DFT results

[DFT-PBEsol] In₃Sb₃Se₂STe₆, 2D sheet (remark: doubtful: the cell and its end members may not have kept one structure): E_mix (reference: InSbSeTe₂ and InSbSTe₂ sheets of the same type) = -0.547 meV per atom
[PET-OMAD-S (machine-learned potential)] In₃Sb₃SeS₂Te₆, 2D sheet (remark: doubtful: the cell and its end members may not have kept one structure): E_mix (reference: InSbSeTe₂ and InSbSTe₂ sheets of the same type) = -0.644 meV per atom